Computed values

| crystal | space group | case | theory | remark | result |
|---|---|---|---|---|---|
| InGa5Al2P2As6 | Fmm2 | -4.5% biaxial strain in the (001) plane, other dimensions held | AK13 | - | calculated band-gap energy 1.96 eV |
| Ag3VO4 | Imm2 | - | HSE06 | - | calculated Eg (direct) 2.004 eV |
| δ-AuSn | P63/mmc | +2% biaxial strain in the (0001) plane | r2SCAN | - | DOS within ~0.2 eV of EF 0.324 states/eV per atom; ⟨vF⟩ 11.90 10⁵ m/s; total energy per atom referenced to zero strain 8.694 meV atom⁻¹; half-trace of the in-plane stress tensor (compression negative) 2.912 GPa |
| orthorhombic Al5Ni3 | No. 65 | - | SevenNet-0 (machine-learned potential) | - | Voigt–Reuss–Hill shear modulus 32.03 GPa; E_Hill 89.37 GPa; largest normal-mode wavenumber at the simulation cell's Brillouin-zone center 370.3 cm^-1; ν (Hill average) 0.395; longitudinal sound speed in the polycrystalline material 6.083 km s⁻¹; transverse acoustic velocity vT in polycrystalline form 2.535 km s⁻¹ |
| rhombohedral V2HfC2 | No. 166 | - | optB88-vdW | - | DOS within ~0.2 eV of EF 0.449 states/eV per atom |
| rhombohedral Ag3AsS3Te | No. 160 | - | r2SCAN0 | - | calculated band-gap energy 2.18 eV |
| hexagonal CsAs4N3O6 | No. 191 | - | rev-vdW-DF2 | without LO-TO splitting | top zone-centre optical mode 2113 cm^-1 |
| 2H-CuYO2 | - | -1.5% biaxial strain in the (0001) plane | PET-OMat-S (machine-learned potential) | - | total energy per atom referenced to zero strain 4.415 meV atom⁻¹; half-trace of the in-plane stress tensor (compression negative) -3.031 GPa |